Calculated properties

revPBE gives rhombohedral Na1 Se2 Y1 (R3̄m) (-2.4% (0001) biaxial strain) a strain energy per atom of 9.245 meV/atom and an average in-plane stress (σ_xx + σ_yy)/2 (tensile > 0) of -2.349 GPa.

optB86b-vdW predicts that cubic Li (metallic lithium) (Fm3̄m) (+3.6% (110) biaxial strain) (remark: doubtful) has a strain energy per atom of 3.423 meV/atom.

DFT (PBE) predicts that zinc-blende SiGe (-1.6% (001) biaxial strain) has a strain energy per atom of 5.269 meV/atom and an average in-plane stress (σ_xx + σ_yy)/2 (tensile > 0) of -2.427 GPa.

DFT (PBEsol) predicts that B2 LuAu (+3% (001) biaxial strain) (remark: doubtful) has a strain energy per atom of 17.58 meV/atom.

GFN1-xTB (tight binding) gives 6H-carborundum (+2.4% (112̄0) biaxial strain) a strain energy per atom of 17.83 meV/atom and an average in-plane stress (σ_xx + σ_yy)/2 (tensile > 0) of 10.24 GPa.

PET-OMAD-S (machine-learned potential) gives cubic strontium difluoride (Fm3̄m) (+1.5% (110) biaxial strain) a strain energy per atom of 2.775 meV/atom and an average in-plane stress (σ_xx + σ_yy)/2 (tensile > 0) of 1.802 GPa.

MACE-MPA-0 (machine-learned potential) gives B32 LiGa (-1% (001) biaxial strain) a strain energy per atom of 0.315 meV/atom and an average in-plane stress (σ_xx + σ_yy)/2 (tensile > 0) of -0.321 GPa.

r2SCAN meta-GGA predicts that rhombohedral C2 Hf1 Si1 (R3m) ([0001] axis strained uniaxially by -2%) has a strain energy per atom of 5.632 meV/atom and an applied uniaxial stress (σ > 0 for tension) of -6.797 GPa.

PET-OMat-S (machine-learned potential) predicts that tetragonal In1 N3 Sc2 (I4/mmm) (+1.5% biaxial strain in (001), no Poisson relaxation) has a strain energy per atom of 6.948 meV/atom and an average in-plane stress (σ_xx + σ_yy)/2 (tensile > 0) of 5.913 GPa.

MEAM (force field) predicts that gamma-titanium monoaluminide (P4/mmm) ([110] axis strained uniaxially by +2%) has a strain energy per atom of 2.020 meV/atom and an applied uniaxial stress (σ > 0 for tension) of 1.887 GPa.

PET-OMat-S (machine-learned potential) gives CdTe (cadmium(II) telluride) (uniaxial ε_[001] = +3%, ε_⊥ = 0) a strain energy per atom of 4.545 meV/atom and an applied uniaxial stress (σ > 0 for tension) of 1.313 GPa.

r2SCAN meta-GGA predicts that white tin (elemental tin) (+2.4% (001) biaxial strain) (remark: doubtful) has a strain energy per atom of 6.985 meV/atom.

r2SCAN meta-GGA predicts that AlSb (aluminium antimonide) (+1.5% (001) biaxial strain) has a strain energy per atom of 3.552 meV/atom and an average in-plane stress (σ_xx + σ_yy)/2 (tensile > 0) of 1.266 GPa.

PET-OMat-S+D3(BJ) (machine-learned potential) predicts that brucite MgH₂O₂ ([112̄0] axis strained uniaxially by +0.5%) has a strain energy per atom of 0.079 meV/atom and an applied uniaxial stress (σ > 0 for tension) of 0.698 GPa.

PET-MAD-S 1.6 (machine-learned potential) predicts that InP (indium monophosphide) (+1.5% biaxial strain in (001), no Poisson relaxation) has a strain energy per atom of 4.913 meV/atom and an average in-plane stress (σ_xx + σ_yy)/2 (tensile > 0) of 1.990 GPa.

DFT (PBEsol) gives sinoite (disilicon dinitride oxide) (uniaxial ε_[010] = +3%, ε_⊥ = 0) a strain energy per atom of 7.886 meV/atom and an applied uniaxial stress (σ > 0 for tension) of 7.472 GPa.